First-principles data

- tetragonal Na2MgSiS4 [I-42m]: HSE06 hybrid DFT calculated smallest direct gap 4.606 eV, hole eff. mass (directional harmonic avg.) 0.979 mₑ
- rhombohedral H6SeSBr2 [R3m], -1% biaxial strain in the (0001) plane: sX-LDA calculated smallest direct gap 5.146 eV
- tetragonal Pb2TiO4 [I4/mmm], on the lattice of Ca2TiO4: HSE06 hybrid DFT calculated smallest direct gap 2.193 eV
- triclinic C7H6FN3O4S2 [P1], -1.2% biaxial strain in the (001) plane: HSE06+D3 calculated smallest direct gap 4.721 eV